We ran DFT (r2SCAN) on Cl trapped at a vacancy of Ti in TiSi2 (space group Cmcm) (Cl next to 8 Si) and found that its ħω_min of the three Cl normal modes (frozen host) is 21 meV, its Cl LVM energy (middle of 3 modes, fixed host) is 22 meV and its highest of the three localised-mode energies of chlorine (frozen host) is 30 meV.